First-principles data

We ran r2SCAN and r2SCAN+rVV10 on CsDySiS4 [P212121] and found that its max. EO coefficient rij is 0.70 pm/V, its max. electro-optic FOM (n³r) is 6.05 pm/V and its maximum n³r/ε with ε along the applied field is 0.65 pm/V. We ran PBEsol+U on melilite-type Eu2MgSi2O7 and found that its highest LO frequency of the IR-active modes is 1044 cm⁻¹.